Formula	Case	Theory	Remark	ΔE_site relative to the average oxygen site (charge +1) [eV]
H interstitial defect in amorphous InGaZnO4, cooling rate = 270 K/ps	averaged over the O sites of 2 In + 2 Zn type	r²SCAN	a learned potential made the glass; not checked against measurements	-0.12